{"compound": "monoclinic Co₃NiGe₄ (cobalt nickel germanide)", "space_group": "Pm, monoclinic", "system": "(011) slab", "method": "r²SCAN", "surface energy σ [J m⁻²]": 1.6}